Task: estimate the r2SCAN+rVV10 result for a parallel bilayer of SnS2 with its upper layer shifted 5/6 of the cell's long diagonal from AbC CaB stacking (sites lettered from the bottom, anions in capitals, AbC AbC is at 1/3) (remark: not checked against measurements).
Answer: E − E(AbC AbC) 49.03 meV per unit cell and d_int (distance between the layers' facing atomic planes) 3.494 Å

Q: What does r2SCAN+rVV10 give for a parallel bilayer of HfS2 with its upper layer shifted 5/12 of the cell's long diagonal from AbC CaB stacking (sites lettered from the bottom, anions in capitals, AbC AbC is at 1/3) (remark: not checked against measurements)?
A: The E − E(AbC AbC) is 10.76 meV per unit cell and the d_int (distance between the layers' facing atomic planes) is 3.093 Å.

Task: estimate the HSE06-D3(BJ) on r2SCAN+rVV10 geometries result for a parallel bilayer of PtSe2 midway between AbC AbC and AbC BcA stacking (sites lettered from the bottom, anions in capitals) (remark: not checked against measurements; sensitive to the layer spacing, which this method didn't relax).
Answer: E − E(AbC AbC) 82.91 meV per unit cell

Task: estimate the rev-vdW-DF2 result for a parallel bilayer of SnSe2 on ZrSe2 in AbC CaB stacking (site letters run upward, cations lowercase and anions uppercase, layers constrained to equal in-plane lattice constants) (remark: not checked against measurements; sensitive to the choice of valence shells).
Answer: E − E(AbC AbC) 89.97 meV per unit cell and d_int (distance between the layers' facing atomic planes) 3.630 Å

Task: estimate the rev-vdW-DF2 result for a monolayer of PtSe2 stacked on an identically oriented ZrS2 monolayer in the AbC BcA arrangement (site letters run upward, cations lowercase and anions uppercase, layers constrained to equal in-plane lattice constants) (remark: not checked against measurements; sensitive to the choice of valence shells).
Answer: E − E(AbC AbC) 25.32 meV per unit cell and d_int (distance between the layers' facing atomic planes) 3.046 Å

Q: What does r2SCAN+rVV10 give for a parallel bilayer of ZrSe2 with its upper layer shifted 5/6 of the cell's long diagonal from AbC CaB stacking (sites lettered from the bottom, anions in capitals, AbC AbC is at 1/3) (remark: not checked against measurements)?
A: The E − E(AbC AbC) is 59.57 meV per unit cell and the d_int (distance between the layers' facing atomic planes) is 3.472 Å.

Q: What does rev-vdW-DF2 give for 2L HfSe2 with parallel AbC BcA stacking (bottom-up stacking notation, uppercase anions) (remark: not checked against measurements; sensitive to the choice of valence shells)?
A: The E − E(AbC AbC) is 32.84 meV per unit cell and the d_int (distance between the layers' facing atomic planes) is 3.197 Å.

Q: What does rev-vdW-DF2 give for a parallel bilayer of PtS2 in AbC CaB stacking (bottom-up stacking notation, uppercase anions) (remark: not checked against measurements; sensitive to the choice of valence shells)?
A: The E − E(AbC AbC) is 125.57 meV per unit cell and the d_int (distance between the layers' facing atomic planes) is 3.620 Å.